Calculated properties

Li<sub>7</sub>Ti<sub>2</sub>S<sub>6</sub> (R-3) by r²SCAN → calculated band gap E<sub>g</sub> 0.25 eV
ZrRuO<sub>4</sub> (P2<sub>1</sub>2<sub>1</sub>2) by HSE06 → calculated band gap E<sub>g</sub> 0.36 eV